| formula | symmetry | case | method | result |
|---|---|---|---|---|
| LiCuGa2Se4 | I-4, no. 82 | - | DFT-PBEsol | hole mass (harmonic mean over directions) 0.338 m_e |
| BaCo2HfO6 | R-3c | - | PBE+U | volume 15.8 Å³ per atom |
| Ti2TaMoSi4 | Pmm2, no. 25 | - | WC | density of states within about 0.2 eV of the Fermi level 0.460 states/eV per atom |
| Cd3B2Ge3C2 | P-6m2, no. 187 | at 6 gigapascals | SCAN | density of states within about 0.2 eV of the Fermi level 0.303 states/eV per atom |